## OH-terminated amorphous SiO2 (4.1 OH nm⁻²), reaction MoF6 → MoF5* + F* at a full inhibitor layer of butylphosphonic acid (bound by BuPO3H2 + OH* → PC4H10O3* + H2O; 3.4 per nm²), less one molecule per cell,, 10 Pa gas pressure, 1.45 nm² cell
transition-state theory on rev-vdW-DF2//r2SCAN+rVV10 results
remark: not checked against measurements; an unconfirmed saddle; one patch of a glass that a learned potential made; the slab has a lower form; with estimated vibrations
log10 of the first-order rate constant for reaction of the adsorbed species, in s⁻¹, at 400 °C: 1.4

## polar orthorhombic (Pca21) HfO2 with Ca on 3.12% of the cation sites and compensating vacancies on 1.56% of the O sites, clamped to the polar phase's (111) plane at -1% biaxial strain, in its own lowest orientation, one quasi-random Hf31CaO63 cell
r2SCAN+rVV10 results
remark: not checked against measurements
energy relative to the polar orthorhombic Pca2_1 film: 0.0 meV per formula unit